r2SCAN predicts that Se substituting for I in Cs2ScTlI6 in R-3 (1 in 18) has a mean shortest interatomic distance from the doping site of 2.573 Å and a relative change in mean atomic volume of -2.465 %.
GAM predicts that a selenium substitutional on bromine (Se$_\text{Br}$) (next to 2 Be) in orthorhombic Be1 Br3 Cs1 in Cmc2$_1$ (1 out of 18) (remark: doubtful: it includes the strain energy of another functional's geometry) has a ΔE$_{sub}$ of 2.0 eV.
HSE06 gives a trigonal As2 Hf1 Ni2(11$\bar{2}$0) slab in P$\bar{3}$m1 (5.9-Å-thick slab) an average DOS within approximately ±0.2 eV of the Fermi level of 0.304 states/eV per atom.
HSE06 predicts that a neutral calcium vacancy (V$_\text{Ca}$) in tetragonal Ca2 Ge1 Si3 Zn4 in P$\bar{4}$m2 (30-atom supercell, referenced to the pure elements) (remark: doubtful: it includes the strain energy of another functional's geometry) has an E$_f$ of 2.8 eV.
EAM (force field) predicts that a tetragonal Al4 Fe5 W1(101) slab in P4/mmm (11.3-Å-thick slab) has a surface energy γ of 1.7 J/m2.
PBEsol gives a rhombohedral Li1 O3 Ru1(11$\bar{2}$0) slab in R3c (5.0-Å-thick slab) a surface energy γ of 1.2 J/m2.
r2SCAN predicts that monoclinic Eu1 O4 Ta1 in C2/c has an average DOS within approximately ±0.4 eV of the Fermi level of 0.169 states/eV per atom, a spin polarisation near the Fermi level of 99.09 % and a largest on-site spin moment of 5.849 μ_B.
r2SCAN gives tetragonal Ga1 Sc2 Zn1 in P4/mmm a lattice constant a of 4.704 Å and a lattice constant c of 3.342 Å.
r2SCAN gives a (11-20) film of HgSnBi2 (about 9 Å thick ({110} on the underlying cubic axes), with Cd for the outermost Hg) a vacuum work function of 4.3 eV.
PBEsol predicts that orthorhombic C1 La1 Ni2 Sb1 in Cmcm has an enthalpy of formation of -0.4 eV/atom.
HSE06 predicts that a (101)-oriented slab of La1 Sc2 Y2 (ca. 12 Å thick, in the ordered crystal's own setting, outermost Sc sites occupied by Zr) has a calculated bandgap of 0.0 eV.
r2SCAN+SOC gives a tetragonal Al1 Zn3 Zr4(110) slab in P4/mmm (8.6-Å-thick slab) (remark: doubtful: it includes the strain energy of another functional's geometry) a surface energy γ of 1.7 J/m2.